formula & case & method & remark & trap energy E$_T$ − E$_v$ in In$_{0.5}$Ga$_{0.5}$As band-edge reference, vertical transition +2 → +3 [eV] & reorganization energy in the final charge state, q = +2 → +3 [eV] & ΔQ (+3/+2) [amu^½ Å] \\
\hline
vacant indium site near the boundary between the Al$_2$O$_3$ overlayer and arsenic-terminated In$_{0.5}$Ga$_{0.5}$As(001) & in In$_{0.5}$Ga$_{0.5}$As, 8.4 Å off interface 2, lower face (001) of In$_{0.5}$Ga$_{0.5}$As terminated by As against Al$_2$O$_3$, bonded to 4 As & DFT-HSE06 & one site in one model; a metastable level; the defect moves or rebonds away from this site; this method missed its lab check; includes rebonding & -0.18 & 0.52 & 30.7 \\